Simulation summary

compound  case  method  remark  result
In2O3 in the amorphous state  O atom (bonded to 3 In; 3.12 Å from the defect) at interstitial H (charge +1; as a hydroxyl; nearest metals In at 2.5 Å, In at 2.6 Å, In at 2.6 Å, In at 3.0 Å and In at 3.4 Å)  r²SCAN  such values missed their lab check; a learned potential made the glass  quadrupole coupling C_Q of ¹⁷O -5.27 MHz; field-gradient asymmetry η 0.59
InGaZnO4 in a low-density amorphous state at 5.53 g/cm³  O atom (bonded to 2 In and 1 Zn; 3.45 Å from the defect) at an O vacancy with one H 3.2 Å away (charge -1; as H on metal; the missing O was bonded to 3 In and 1 Ga; the metals nearest to the vacant site are Zn at 1.4 Å, In at 1.8 Å, In at 2.3 Å, Ga at 3.0 Å and Ga at 3.5 Å)  LAK on r²SCAN geometries  such values missed their lab check; a learned potential made the glass; metals trap two of the electrons, and in HSE06 such forms are almost never as stable as charge +1; includes a lasting rearrangement of the glass  quadrupole coupling C_Q of ¹⁷O 4.19 MHz